We ran HSE06 on r2SCAN+rVV10 geometries on (Ca, Ge) co-doped layered hexagonal GaN with 16.7% Ca and 16.7% Ge on the cation sites, layers held flat (unstressed, disorder represented by a single Ga32Ca8Ge8N48 quasirandom cell) (remark: not checked against measurements) and found that its valence band offset relative to the wurtzite phase (anion-aligned) is 0.14 eV and its ΔE_c relative to wurtzite (anion-aligned) is -0.11 eV.

We ran rev-vdW-DF2 on the band of the O-H stretch of OH bonded to Al (2 modes per cell) on AlN(0001) surface with 75% of the surface Al sites terminated by OH and 25% by H2O (in-plane cell area of 1.0 nm²) (remark: not checked against measurements; the slab has an unscreened polarization field) and found that its surface-normal component of the infrared intensity per cell is 16 km/mol.

We ran transition-state theory on r2SCAN+rVV10 on the reaction [C2H5O]* + MoOCl4 → Cl* + [C2H5O]MoOCl3 at a full inhibitor layer of ethanol (bound by EtOH + OH* → C2H5O* + H2O; 5.4 per nm²) on a-Al2O3 (7.2 OH/nm²) (1.11 nm² surface unit cell, gas-phase pressure of 10 Pa) (remark: not checked against measurements; from a constrained structure, not a true saddle; one patch of a glass that a learned potential made; the slab has a lower form; with estimated vibrations) and found that its Arrhenius E_a of the reaction from the adsorbed state at 400 °C is 0.30 eV, its base-10 logarithm of the Arrhenius A factor for reaction from the adsorbed precursor state in s⁻¹ at 400 °C is 12.8, its log10(k/s⁻¹) from the adsorbed state at 400 °C is 10.6, its decadic logarithm of the reverse reaction rate constant, k in s⁻¹, at 400 °C is 8.6 and its log10 γ (γ = reaction probability per collision) at 400 °C is -3.2.

We ran rev-vdW-DF2 on splitting of chemisorbed CNH into adsorbed CN and a hydrogen adatom on Si-terminated MoSi2(112) with the tetragonal structure (remark: this method missed its lab check) and found that its forward activation barrier from the adsorbed reactant is 1.18 eV.

When an interstitial H atom next to an interstitial H atom (H_i–H_i) in α-quartz silicon(IV) oxide (charge 0, C2 symmetry, local vibrational mode: the only one, mainly a stretch of H-H) is calculated with PBEsol at r2SCAN's lattice, the mode frequency (harmonic) is 4252 1/cm.

When the reaction RuO4 → RuO3* + O* at a full inhibitor layer of hexafluoroacetylacetone (enol) (bound by Hhfac → C5HO2F6* + ½ H2; 2.7 per nm²) on bare (111) face of copper (1.48 nm² surface unit cell, gas-phase pressure of 10 Pa) is calculated with transition-state theory on r2SCAN+rVV10 (remark: not checked against measurements; an unconfirmed saddle; the inhibitors move aside, over an unknown barrier; the product can fall back, so it assumes a further step that takes 1 s; with estimated vibrations), the log₁₀ of the net reaction rate per surface site (s⁻¹) at 150 °C, side reactions ignored is -9.0, the log₁₀ of the net reaction rate per surface site (s⁻¹) at 250 °C, side reactions ignored is -7.1 and the log₁₀ of the net reaction rate per surface site (s⁻¹) at 350 °C, side reactions ignored is -5.8.

We ran PBEsol + transition-state theory with r2SCAN vibrations on ZrSi2 [Cmcm] (0.2 at.% excess Zr) (remark: the same calculation in r2SCAN missed its lab check on diffusion in compounds; a lower path may exist) and found that its Arrhenius activation energy of the c-axis mass-transport diffusion coefficient of Si (not the tracer coefficient) at 300 °C is 0.55 eV, its log10 of the mass-transport (non-tracer) diffusion coefficient of Si along the c axis in cm²/s at 100 °C is -11.3, its log10 of the mass-transport (non-tracer) diffusion coefficient of Si along the c axis in cm²/s at 300 °C is -8.7 and its log10 of the mass-transport (non-tracer) diffusion coefficient of Si along the c axis in cm²/s at 400 °C is -8.0.

When a shorted capacitor of tetragonal (P4mm) BaTiO3 (001) between Pt(001) electrodes (17 cation planes thick, ending in BaO, at -1% biaxial strain, fcc Pt strained to fit the film, abrupt single-domain model) is calculated with RPBE on r2SCAN+rVV10 geometries (remark: not checked against measurements), the internal electric field along the film normal (positive along the polarization) is 1.2 MV/cm.

When N-substituted m-phase HfO2 (P21/c) with an anion-site N fraction of 3.12% and a compensating O-vacancy fraction of 1.56% (pseudomorphic to the polar phase's (111) plane biaxially strained by -2%, adopting its own minimum-energy orientation, Hf32O61N2 cell) is calculated with r2SCAN+rVV10 (remark: not checked against measurements; the monoclinic phase is strongly distorted), the shortest pseudocubic lattice parameter is 5.028 Å, the middle pseudocubic lattice parameter is 5.136 Å and the longest pseudocubic lattice constant is 5.328 Å.

When the aqueous cleavage of the Si-O bond of Si(OSiH3)2F-OSiH3 (a cluster model of SiO2) by HF with H3PO4 (3 further explicit waters, etchant at 1 mol/L, its parts already together, associative path) is calculated with LC-ωPBE-D3(BJ)/SMD//B3LYP-D4 (remark: this method missed its lab check), the Gibbs free energy barrier at 25 °C (largest rise from the reactants or any preceding minimum) is 62.5 kJ/mol and the log₁₀(k_TST/s⁻¹) per bond (25 °C, [preassociated etchant] = 1 M) is 1.9.

We ran LAK on r2SCAN geometries on an O atom (bonded to 1 In and 2 Ga; 3.07 Å from the defect) at an O vacancy (charge +2; the missing O was bonded to 2 In and 1 Ga; nearest metals In at 2.4 Å, Ga at 2.5 Å, In at 2.6 Å, Ga at 3.2 Å and In at 3.4 Å) in amorphous InGaZnO4 of low density (5.24 g/cm³) (remark: such values missed their lab check; a learned potential made the glass) and found that its C_Q(¹⁷O) is 4.47 MHz.

We ran PBE0-D3(BJ)/SMD//B3LYP-D4 on the reaction of HF with Ge(GeH3)3(SiH2OH) in water to give SiH2F(OH) and GeH(GeH3)3 (1 M undissociated species in pure water, implicit solvent only) (remark: checked against only a few measurements; the continuum hydrates HF too weakly) and found that its reaction Gibbs energy Δ_rG at 25 °C is -102.9 kJ/mol.

We ran DFT (r2SCAN) on wz-AlN with a cation-site Y concentration of 16.7% ((0001) film, +2% biaxial strain, Al40Y8N48 SQS cell, homogeneous polarization switching via the h-BN-like structure) (remark: not checked against measurements) and found that its polarization reversal barrier is 283.3 meV per formula unit and its energy of the switched state relative to the initial state, with the dopant sites unchanged is 3.0 meV per formula unit.

When the H⁻ + TiF2⁺ ion-pair channel of gas-phase TiHF2 under electron impact is calculated with ωB97M-V//ωB97X-D3(BJ) (remark: not checked against measurements), the thermodynamic threshold (T = 0 K) is 9.87 eV.

We ran scalar-relativistic r2SCAN on the Al–Mn pair (neutral atoms, isolated) (lowest electronic state found, unrestricted calculation) and found that its spin-squared expectation value ⟨S²⟩ at 1 Å is 2.01, its spin-squared expectation value ⟨S²⟩ at 1.1 Å is 2.02, its spin-squared expectation value ⟨S²⟩ at 1.2 Å is 6.07, its spin-squared expectation value ⟨S²⟩ at 1.3 Å is 6.08, its spin-squared expectation value ⟨S²⟩ at 1.4 Å is 6.11 and its spin-squared expectation value ⟨S²⟩ at 1.5 Å is 6.16.

We ran PBE0-D3(BJ)//ωB97X-D3(BJ) on the gas-phase dissociative ionization e⁻ + IrH(PF3)3 → Ir(PF3)3⁺ + H + 2 e⁻ (remark: not checked against measurements) and found that its thermodynamic threshold (T = 0 K) is 10.87 eV.

When the Rb–Lu pair (neutral atoms, isolated) (lowest state found, positive when the dipole vector (− to +) points toward Lu) is calculated with scalar-relativistic r2SCAN, the dipole moment at a separation of 2.4 Å is -4.75 D, the dipole moment at a separation of 2.6 Å is -5.12 D, the dipole moment at a separation of 2.8 Å is -5.32 D, the dipole moment at a separation of 3 Å is -5.50 D and the dipole moment at a separation of 3.25 Å is -5.82 D.

When polar orthorhombic ZrO2 whose cation sites are 3.12% La and 3.12% Y, with 1.56% of the O sites vacant to compensate (unstressed, one Zr30LaYO63 SQS, +P to −P along the lowest unconstrained path located, 32 f.u. switched) is calculated with r2SCAN+rVV10, the transition-state cell volume normalised by the number of cation sites is 34.45 Å3 and the theoretical band-gap energy (at the transition state) is 4.05 eV.

We ran DFT (PBEsol) on H atoms dispersed at random in the lattice interstices of IrAl [Pm-3m, No. 221] (concentration of 6.1 per 100 host sites) (remark: a cell changed shape, which a film might not allow; not fully relaxed) and found that its mass density is 13.3 g/cm3 and its volume change relative to the perfect crystal with the same number of lattice sites (uncertainty at least 0.5 percentage points) is 2.2 %.

We ran r2SCAN on HSE06 geometries on N on O's site in monoclinic ZrO2 [P21/c] (charge +2, spin 1/2, on the O site with 3 Zr at a mean 2.09 Å, about C1 symmetry) and found that its N↑ − N↓ summed over all N atoms is 0.76 electrons, its N↑ − N↓ summed over all O atoms is 0.23 electrons and its N↑ − N↓ summed over all Zr atoms is 0.01 electrons.

We ran CCSD(T) with measured sublimation enthalpies and rev-vdW-DF2's formation energy of the solid on the reaction TaBr5(g) + Si2Cl6(g) + 11/2 H2(g) → TaSi2(s) + 5 HBr(g) + 6 HCl(g) and found that its reaction enthalpy at 298 K is 6.12 eV.

We ran DFT (r2SCAN) on an H atom (neighbours Zn at 1.68 Å (which has 4 O), In at 2.39 Å (5 O); nearest O at 2.44 and 2.60 Å) with the most spin in its sphere at interstitial H (charge 0; as H on metal; nearest metals Zn at 1.7 Å, In at 2.4 Å, Zn at 2.8 Å, In at 2.9 Å and Zn at 3.1 Å) in amorphous In-Zn mixed oxide with a molar In-to-Zn ratio of 1:2 (remark: a learned potential made the glass; the structure isn't a minimum in HSE06; this form is never the stable one in HSE06) and found that its s contribution to the local spin moment in the PAW sphere is 0.190 electrons.

When the reaction SiCl4(g) + H* → SiCl3* + HCl(g) (exchange with a surface group; the two bonds swap partners) at a surface Si atom on H-terminated Si(110) (A = 1.25 nm² per surface cell) is calculated with transition-state theory on ωB97M-V//r2SCAN+rVV10 (remark: not checked against measurements; another reaction may be faster), the log rate (base 10, s⁻¹ per free site) with the gas at 1 Torr as the initial state, at 400 °C is -18.1, the log rate (base 10, s⁻¹ per free site) with the gas at 1 Torr as the initial state, at 600 °C is -13.3, the log rate (base 10, s⁻¹ per free site) with the gas at 1 Torr as the initial state, at 800 °C is -10.3, the log rate (base 10, s⁻¹ per free site) with the gas at 1 Torr as the initial state, at 1000 °C is -8.2, the log10[k(400 °C)/s⁻¹], starting from the adsorbed state is -9.7 and the log10[k(600 °C)/s⁻¹], starting from the adsorbed state is -4.5.

We ran ωB97M-V//PBE0-D3(BJ) on the gas-phase reaction CH2CCH2 → CH2CCH + H and found that its molar enthalpy of reaction at 298 K is 383.7 kJ/mol.

We ran rev-vdW-DF2//r2SCAN+rVV10 on the removal of one surface atom as ZnBr2(g) on (10-10)-oriented wurtzite ZnO with 8.9 HBr/nm² adsorbed on a previously adsorbate-free surface (surface area of 1.34 nm² per cell) (remark: not checked against measurements; a rebuilt layer, which a real surface needn't reach; an upper bound) and found that its E_rem, lowest value among the sites found, any ligands sourced from the surface is 1.98 eV.

When the W–Tl pair (neutral atoms, isolated) (b = 0 trajectory on the lowest electronic state found, as a function of relative translational energy) is calculated with scalar-relativistic PBE0 (remark: not checked against measurements), the classical turning point at 300 eV is 1.026 Å, the classical turning point at 1000 eV is 0.782 Å and the classical turning point at 3000 eV is 0.590 Å.

When the Br⁻ + BiBr⁺ ion-pair channel of gas-phase BiBr2 under electron impact is calculated with r2SCAN-D4//ωB97X-D3(BJ) (remark: not checked against measurements), the thermodynamic threshold (T = 0 K) is 7.13 eV.

We ran RPBE on r2SCAN geometries on Mn on Cu's site in CuAl2 [I4/mcm] (rich limits set by the pure elements or spontaneous vacancies, ignoring other compounds) (remark: not checked against measurements) and found that its Mn impurity formation energy in the Cu-rich limit, referenced to bulk Mn is 0.27 eV and its Mn impurity formation energy in the Al-rich limit, referenced to bulk Mn is -0.18 eV.

We ran DFT (PBEsol) on diffusion of the Si self-interstitial along the coincidence interface of tetragonal MoSi2(110) with Ru(0001) (7:19 surface cells in registry, relative rotation 4.2°, ruthenium strained by 1.6% and 1.3%) (remark: the same calculation in r2SCAN missed its lab check; an idealized interface; metastable, as the host can rebuild around the defect; the defect probably lies lower away from the interface) and found that its segregation energy relative to the same defect in bulk MoSi2 (negative = favourable) is -3.37 eV.

When interstitial H (charge 0; spin moment 1 μB; 0.2 Å into the Si from the Si/SiO2 interface at the channel's upper face; nearest its centre are H at 0.0 Å, Si at 1.5 Å and Si at 2.4 Å) in a stack of HfO2/SiO2 (IL)/Si(001) is calculated with PBEsol on HSE06 geometries (remark: atoms' shifts narrowly missed their lab check; one small model of the interface), the defect-induced initial-state Si 2p binding-energy shift for one atom 4.2 Å from the defect center (lower-valued of 2 site types at that distance) is -0.16 eV and the initial-state Si 2p BE shift due to the defect for the atom with the higher of 2 distinct values 4.2 Å from its center is 0.05 eV.

When AgAuTe4 [P2/c, No. 13] (r2SCAN-relaxed structure, b < a < c) is calculated with DFT (PBEsol) (remark: without dispersion, so weakly bound layers or chains may lie too far apart; its Fermi surface is small, so slight doping could change this greatly; it has a gap, or nearly one, in some functional, so may be no metal), the ρ×λ figure of merit (constant mean free path, from the isotropic average of the conductivity tensor) is 333 ×10⁻¹⁶ Ω m².

We ran DFT (r2SCAN) on an O vacancy holding one H in amorphous In-Zn oxide (In:Zn = 1:3) (q = +1, H–Zn = 1.69 Å, H–In = 1.87 Å, nearest O at 2.66 Å from H) (remark: a learned potential made the glass; this method's wavenumbers just missed their lab check) and found that its harmonic ν_max of H is 1645 1/cm and its net atomic charge of H from Bader analysis is -0.46 e.